When the (112̄0) RhCo surface (space group P6̄m2, hexagonal) (5.2-Å-thick slab) is calculated with vdW-DF-cx (remark: doubtful: it includes the strain energy of another functional's geometry), the γ_surf is 3.1 J/m2.

When TiN (titanium nitride) (space group I4/mmm, tetragonal) (biaxially strained by +3.6% in the (001) plane) is calculated with PBE+D2, the N(E) within ~0.4 eV of E_F is 0.465 states/eV per atom.

When TaNbO₅ (space group P2/m, monoclinic) is calculated with DFT-PBEsol, the length of lattice vector a is 5.682 Å, the unit-cell parameter b is 3.559 Å and the c is 12.04 Å.

When ordered Cd₀.₅Mg₀.₅O (space group R3̄m, rhombohedral) is calculated with DFT-r2SCAN, the enthalpy of formation is -2.1 eV atom⁻¹.